Calculated properties

| Formula | System | Method | Remark | I 3d5/2 core-electron binding energy (CEBE) from the adsorbate-free substrate's vacuum level on a scale anchored to one measured line [eV] |
|---|---|---|---|---|
| amorphous Al2O3 with 7.2 OH per nm² | I atom (no bond to the surface; accepting 3 H bonds from O) of reacted HI (split into I (with no bond to the surface) and H (on O)), coverage 0.90 per nm² | r2SCAN ΔSCF on r2SCAN+rVV10 geometries | its lab check passed, but had no case like this; one small patch, and a learned potential made the glass; the surface is metastable, as it has a lower form; other products may be lower | 624.00 |